DFT results

According to RPBE//rev-vdW-DF2, the reaction AlH3(N(CH3)3)* → AlH2(N(CH3)3)* + H* on Mo(110) precovered with 5.3 Br per nm² (surface cell area 1.12 nm²) (remark: the layer rearranges into a higher form than its reference, and a lower one may exist) has an energy of the transition state relative to the gas-phase reactant of -1.31 eV and an energy of the transition state less that on the clean surface, both relative to the gas of 1.20 eV.
According to r2SCAN+rVV10//rev-vdW-DF2, the reaction NH3* → NH2* + H* on Ir(111) precovered with 1.9 (EtCp) per nm² (1.61 nm² cell) (remark: the same calculation in rev-vdW-DF2 missed its lab check on clean surfaces' barriers; any barrier to entering the layer is left out) has an energy of the transition state relative to the gas-phase reactant of 0.18 eV.